## LaCuAg3Si2 (Pm)
PET-OMAD-S (machine-learned potential) results
mixing enthalpy with respect to Cmmm LaAg4Si2 and Cmmm LaCu4Si2: 28.04 meV/atom